According to r2SCAN+rVV10+SOC, Cl on N's site beside Cl on N's site in free-standing monolayer h-BN (remark: the same atoms are lower as another defect; the conduction band edge is a weakly bound state; such values missed their lab check) has a (0/-1) level's depth below the conduction band minimum of 1.15 eV. At the HISS level, an O vacancy in amorphous In-Zn oxide (In:Zn = 1:3) (mean over sites) (remark: a learned potential made the glass; not checked against measurements; leaves out sites that trap nothing, so probably too deep for the whole film; some of its traps are shallow in r2SCAN, and may ionise in a larger cell) shows a (+2/0) level's depth below the conduction band minimum of -0.07 eV and an E_CBM − ε(+2/0), with any energy-lowering hop made in each charge state of -0.19 eV. According to HSE06 hybrid DFT, Ru_Zr in monoclinic zirconia [P2_1/c] (remark: less sure for a partly filled d or f shell; a charge may not be stable; the host's gap may be too narrow) has a (-2/-4) level's depth below the conduction band minimum of 0.26 eV. At the DD-RSH-CAM level, C_Ba in tetragonal barium titanate [P4mm] (remark: the perfect host is probably unstable at 0 K) shows a (+2/0) level's depth below the conduction band minimum of 0.35 eV. According to r2SCAN meta-GGA, H_O in a-InSbO (In:Sb = 5:1) (site-averaged) (remark: a learned potential made the glass; not checked against measurements; the RPA puts such levels lower in energy; some of its traps are shallow in r2SCAN, and may ionise in a larger cell) has a (+1/-1) level's depth below the conduction band minimum of -0.97 eV and an E_CBM − ε(+1/-1), with any energy-lowering hop made in each charge state of -1.27 eV. At the HSE06 (relaxed in HSE06) level, an O vacancy holding one H in amorphous SnO2 (mean over sites) (remark: a learned potential made the glass; not checked against measurements; the RPA puts such levels lower in energy; some of its traps are shallow in r2SCAN, and may ionise in a larger cell; at some sites another trap is over 1 eV lower) shows a (+1/-1) level's depth below the conduction band minimum of -0.83 eV and an E_CBM − ε(+1/-1), with any energy-lowering hop made in each charge state of -1.30 eV. At the HISS level, F occupying the oxygen site in underdense a-InGaZnO4 (ρ = 5.24 g cm⁻³) (O site originally coordinated by two Zn at 1.99 and 2.00 Å and two In at 2.05 and 2.16 Å) (remark: a learned potential made the glass; not checked against measurements; one site in one model; one of its charges may have a lower form; the ion has left its site, so it's more like an interstitial near a neutral vacancy; includes a lasting rearrangement of the glass) shows a (+1/-1) level's depth below the conduction band minimum of 0.00 eV. At the DD-PBE0 level, the N-for-O substitution in amorphous In-Zn oxide with 5 In to every 1 Zn (at the oxygen site whose three bonds to indium measured 2.04, 2.07 and 2.11 Å before defect formation) (remark: a learned potential made the glass; not checked against measurements, and a related check on crystals missed; one site in one model; includes a lasting rearrangement of the glass) shows a (+1/-1) level's depth below the conduction band minimum of 0.19 eV. According to HSE06 (relaxed in HSE06), a molecule of O2 occupying an interstice in an amorphous oxide of In and Ga in the atomic ratio 1:5 (mean over sites beside voids) (remark: a learned potential made the glass; not checked against measurements, and a related check on crystals missed) has a (0/-2) level's depth below the conduction band minimum of 0.92 eV, a (0/-1) level's depth below the conduction band minimum of 1.10 eV and a (-1/-2) level's depth below the conduction band minimum of 0.74 eV. At the HSE06 (relaxed in HSE06) level, F on O's site in amorphous Ga-Zn oxide (Ga:Zn = 1:2) (at an O site originally bonded to Ga at 1.83 Å, Ga at 1.85 Å, Zn at 1.99 Å) (remark: a learned potential made the glass; not checked against measurements; one site in one model; one of its charges may have a lower form; includes a lasting rearrangement of the glass) shows a (+1/-1) level's depth below the conduction band minimum of -0.52 eV. According to HSE06 hybrid DFT, missing oxygen atom in amorphous In-Ti oxide with an In-to-Ti atomic ratio of 5:1 (mean of 3 O sites, each with 3 In + 1 Ti nearest neighbours) (remark: a learned potential made the glass; not checked against measurements; the RPA puts such levels lower in energy; single trapped electrons weren't searched, and may be lower in hybrids; leaves out sites that trap nothing; some of its traps are shallow in r2SCAN, and may ionise in a larger cell) has a (+2/0) level's depth below the conduction band minimum of -0.58 eV, an E_CBM − ε(+2/0), with any energy-lowering hop made in each charge state of -0.69 eV and an E_C − ε(+2/0), both charge states at one site of -0.24 eV. At the r2SCAN meta-GGA level, interstitial H in amorphous In2O3 (in cells of 150 atoms) (sample #3, 150 atoms) (remark: a learned potential made the glass; not checked against measurements; the RPA puts such levels lower in energy) shows an E_CBM − ε(+1/-1) for the lowest-energy site at each q (hydride only at q = -1) of -1.67 eV. According to HSE06 hybrid DFT, substitutional Cl at the O site in a-InGaZnO with In:Ga:Zn = 1:1:2 (host O site with In/Zn/Zn/In neighbours originally at 2.04/2.07/2.10/2.17 Å) (remark: a learned potential made the glass; not checked against measurements; one site in one model; one of its charges may have a lower form; includes a lasting rearrangement of the glass) has a (+1/-1) level's depth below the conduction band minimum of -0.58 eV. According to HSE06 hybrid DFT, interstitial oxygen in amorphous indium gallium zinc oxide (In:Ga:Zn = 2:1:2) (site hosting a peroxide anion at net defect charge 0, cation–O distances 1.88 Å (Ga) and 2.24 Å (In) for one atom, 2.19 and 2.24 Å (both In) for the other) (remark: a learned potential made the glass; not checked against measurements, and a related check on crystals missed; a single hole may be bound too weakly; one site in one model; includes a lasting rearrangement of the glass; a lower form of another sort isn't counted) has a (0/-1) level's depth below the conduction band minimum of 0.32 eV, a (-1/-2) level's depth below the conduction band minimum of 1.31 eV, a (0/-1) level relative to the valence band maximum of 1.94 eV and a (-1/-2) level relative to the valence band maximum of 0.96 eV. At the HSE06 hybrid DFT level, W_i in ordered Hf0.5Zr0.5O2 [Cmmm] (remark: a lower state may be missing; spin-orbit coupling matters here, and is left out; less sure for a partly filled d or f shell; the carriers may be the host's own; a charge may not be stable; the host's gap may be too narrow; this method missed its lab check) shows a (-2/-4) level's depth below the conduction band minimum of 0.34 eV. According to HSE06 (relaxed in HSE06), H_O in a-InSnO (In:Sn = 1:1) (site-averaged) (remark: a learned potential made the glass; not checked against measurements; the RPA puts such levels lower in energy; some of its traps are shallow in r2SCAN, and may ionise in a larger cell; leaves out sites that trap nothing; at some sites another trap is over 1 eV lower) has a (+1/-1) level's depth below the conduction band minimum of -0.80 eV. According to HISS, substitutional Cl at the O site in a-InGaZnO with In:Ga:Zn = 1:3:2 (parent site O, CN = 4: Ga (1.82 Å), Zn (1.99, 2.00, 2.02 Å)) (remark: a learned potential made the glass; not checked against measurements; one site in one model; one of its charges may have a lower form; includes a lasting rearrangement of the glass) has a (+1/-1) level's depth below the conduction band minimum of 0.01 eV. According to rev-vdW-DF2, Y_Mo defect in a free-standing 2H-MoSe2 monolayer (remark: such values missed their lab check) has a (-1/-2) level's depth below the conduction band minimum of 0.05 eV. According to DD-PBE0, the F-for-O substitution in amorphous In-Ga oxide with 2 In to every 1 Ga (O site originally coordinated by four In atoms at 2.12, 2.15, 2.24 and 2.26 Å) (remark: a learned potential made the glass; not checked against measurements; one site in one model; one of its charges may have a lower form; it settled at another place or with other bonds; includes a lasting rearrangement of the glass) has a (+1/-1) level's depth below the conduction band minimum of -0.99 eV. According to HSE06 hybrid DFT, As_i in ferroelectric lithium tantalate (remark: a lower state may be missing; an unsure finite-size correction; the host's gap is unsure; the guest may have taken a host atom's site; this method missed its lab check) has a (+5/+3) level's depth below the conduction band minimum of 2.47 eV. At the HISS level, substitutional N at the O site in a-InGaZnO with In:Ga:Zn = 4:1:1 (at the oxygen site whose three bonds to indium measured 2.04, 2.09 and 2.12 Å before defect formation) (remark: a learned potential made the glass; not checked against measurements, and a related check on crystals missed; one site in one model) shows a (+1/-1) level's depth below the conduction band minimum of 0.54 eV. According to DD-PBE0, V_O defect in amorphous Al-Sn-Zn oxide, Al/Sn/Zn = 1/2/4 (site-averaged) (remark: a learned potential made the glass; not checked against measurements) has a (+2/0) level's depth below the conduction band minimum of 0.73 eV, an E_CBM − ε(+2/0), with any energy-lowering hop made in each charge state of 0.60 eV and an E_C − ε(+2/0), both charge states at one site of 0.80 eV. According to r2SCAN meta-GGA, H_O (one H on an O site) in amorphous In-Ga-Sn oxide with In:Ga:Sn = 1:1:1 (site-averaged) (remark: a learned potential made the glass; not checked against measurements; the RPA puts such levels lower in energy; some of its traps are shallow in r2SCAN, and may ionise in a larger cell; at some sites another trap is over 1 eV lower) has a (+1/-1) level's depth below the conduction band minimum of -0.90 eV and an E_CBM − ε(+1/-1), with any energy-lowering hop made in each charge state of -1.04 eV. According to DD-PBE0, interstitial H in amorphous In-Sn-O with an In/Sn atomic ratio of 9/1 (averaged over samples) (remark: a learned potential made the glass; not checked against measurements; some of its traps are shallow in r2SCAN, and may ionise in a larger cell) has a (+1/-1) charge transition level below the conduction band minimum, between the most stable site of each charge state of -0.88 eV.